Task: estimate the DFT (r2SCAN) result for Rh4MgCa2Ge3 (P-4m2, tetragonal).
Answer: unscreened Drude plasma frequency ħω_p 3.84 eV, smallest eigenvalue of the unscreened plasma frequency tensor 3.77 eV, lowest plasmon frequency 14.76 eV, localized surface plasmon resonance quality factor −ε1/ε2 at 633 nm 0.21, fraction of incident sunlight absorbed by an opaque specimen 40 % and luminous transmittance T_lum for a 10 nm thin film 27 %

Q: What does DFT (r2SCAN) give for Ru5PtGa6 (Immm)?
A: The unscreened Drude plasma frequency ħω_p is 5.38 eV, the smallest eigenvalue of the unscreened plasma frequency tensor is 4.98 eV, the lowest plasmon frequency is 19.75 eV, the fraction of incident sunlight absorbed by an opaque specimen is 43 %, the luminous transmittance T_lum for a 10 nm thin film is 34 % and the spectral extent of optical hyperbolicity is 0.00 eV.

Task: estimate the DFT (r2SCAN) result for Nb3SnS6 (P63/mcm, hexagonal).
Answer: unscreened Drude plasma frequency ħω_p 2.24 eV, smallest eigenvalue of the unscreened plasma frequency tensor 0.55 eV, lowest plasmon frequency 20.33 eV, fraction of incident sunlight absorbed by an opaque specimen 66 %, luminous transmittance T_lum for a 10 nm thin film 39 % and spectral extent of optical hyperbolicity 0.18 eV

Q: What does r2SCAN+rVV10 give for PdY6Te5 (C2/m, monoclinic)?
A: The unscreened Drude plasma frequency ħω_p is 1.55 eV, the smallest eigenvalue of the unscreened plasma frequency tensor is 1.43 eV, the lowest plasmon frequency is 15.46 eV, the fraction of incident sunlight absorbed by an opaque specimen is 61 %, the luminous transmittance T_lum for a 10 nm thin film is 60 % and the spectral extent of optical hyperbolicity is 0.00 eV.